- MgLa2CBi (P4/mmm): DFT-r2SCAN unit-cell edge length a 5.347 Å, c-axis length 4.460 Å
- PtHfSc (Pnma), O_i[0], 24-atom supercell: DFT-r2SCAN maximum change in position of a host atom 0.423 Å
- IrRu5Nb4 (100) surface (P-1), 8.9-Å-thick slab: DFT-r2SCAN calculated E_g 0.00 eV
- MoTiSi (Pnma), Pt_Mo, 1 in every 8 substituted: DFT (LDA) (remark: doubtful: it includes the strain energy of another functional's geometry) substitutional energy -0.23 eV